Calculations on O at the Σ5 (001) twist grain boundary in bcc Mo (most stable site, one solute atom per 0.99 nm²) with r²SCAN yield a shortest O-Mo distance from the solute of 2.17 Å, a Bader charge of the O solute of -1.26 e and a Voronoi volume of the O solute of 10.7 Å³. With r²SCAN, we obtain for O at the Mo(110)/N-terminated wurtzite AlN(000-1) coincidence interface (solute at its lowest-energy site, one per 0.84 nm², with AlN strained 1.4% and -0.6% to fit a 6:5 surface-cell match at 19.5° rotation) (remark: an idealized interface, with no sites tried inside the AlN; a lower, rearranged form isn't counted) a shortest O-Mo distance from the solute of 2.03 Å, a shortest O-N distance from the solute of 2.59 Å, a Bader charge of the O solute of -1.23 e and a Voronoi volume of the O solute of 10.2 Å³.